r2SCAN gives Heusler Ru2SnTi an incompressibility of 225 GPa.